Task: estimate the r2SCAN meta-GGA result for the Sr-Pd-Pt-Sn compound Sr2Pd4PtSn3 in P-4m2.
Answer: mean Bader basin volume (Sr) 19.0 Å³, mean Bader basin volume (Pd) 22.7 Å³, mean Bader basin volume (Pt) 24.7 Å³ and mean Bader basin volume (Sn) 23.0 Å³

Q: What does r2SCAN+rVV10 give for C11H8Cl2CuN2O in P-1?
A: The nearest neighbours (H–C) is 1.08 Å, the nearest neighbours (C–O) is 1.22 Å, the nearest neighbours (N–C) is 1.33 Å, the nearest neighbours (N–Cu) is 2.01 Å and the nearest neighbours (Cu–Cl) is 2.27 Å.

Task: estimate the r2SCAN meta-GGA result for the Zr-Sn-Bi compound Zr10Sn3Bi3 in P-62m.
Answer: permittivity at 633 nm (ε1) 2.7 and permittivity at 633 nm (ε2) 19

Q: What does r2SCAN+rVV10 shifted to the HSE06 gap give for C9H7CrNO3 in P-1?
A: The onset of direct absorption at 1 per μm is 4.08 eV, the computed onset above band gap is 0.04 eV, the onset of direct absorption at 10 per μm is 4.13 eV, the direct absorption at 589 nm is 0.00 per μm and the efficiency of an ideal solar cell 0.5 μm thick by direct absorption is 0.0 %.

Task: estimate the r2SCAN meta-GGA result for the Mg-Zr-In compound MgZr2In5 in Pbam.
Answer: formation energy -0.34 eV per atom

Task: estimate the r2SCAN meta-GGA result for the Nb-Rh-Pd compound Nb3Rh2Pd in P4/mmm.
Answer: states at the Fermi level per eV per atom of its element (Nb 4d) 1.03, states at the Fermi level per eV per atom of its element (Rh 4d) 0.40 and states at the Fermi level per eV per atom of its element (Pd 4d) 0.25

Q: What does r2SCAN meta-GGA give for Ta6MoPt in I4/mmm?
A: The nearest neighbours (Ta–Mo) is 2.80 Å, the nearest neighbours (Ta–Pt) is 2.80 Å and the nearest neighbours (Ta–Ta) is 2.82 Å.

Q: What does r2SCAN meta-GGA give for the La-Au-In compound La2AuIn in Fm-3m?
A: The shear modulus is 13.9 GPa, the Young's modulus is 38.6 GPa, the Poisson ratio is 0.39, the density is 8.35 g/cm³, the hydrostatic bulk modulus is 57.2 GPa and the universal anisotropy index is 0.23.

Task: estimate the r2SCAN+rVV10 shifted to the HSE06 gap result for C22H30CdCl2N10O6S2 in P-1.
Answer: computed onset above band gap 0.08 eV, onset of direct absorption at 10 per μm 2.82 eV, direct absorption at 589 nm 0.00 per μm and efficiency of an ideal solar cell 0.5 μm thick by direct absorption 6.9 %

Task: estimate the r2SCAN+rVV10 result for barium indium phosphide (Ba5In2P6) in Pbam.
Answer: mean electron effective mass 0.44 electron masses

Task: estimate the r2SCAN meta-GGA result for the Lu-Cu-Sn compound LuCuSn in P63mc (remark: metallic, and in good metals electrons carry most of the heat).
Answer: electronic thermal conductivity by Wiedemann Franz at 300 K 40 W/(m K), bulk over shear modulus 1.45, longitudinal sound speed 4.19 km/s, transverse sound speed 2.51 km/s, mean sound speed 2.78 km/s, Debye temperature 303 K and minimum lattice thermal conductivity 0.69 W/(m K)

Task: estimate the r2SCAN meta-GGA result for the Mg-Pd-Bi compound MgPd2Bi in Fm-3m.
Answer: plasma frequency 5.16 eV, rms Fermi velocity 7.45 ×10⁵ m/s and resistivity times mean free path 14.3 ×10⁻¹⁶ Ω m²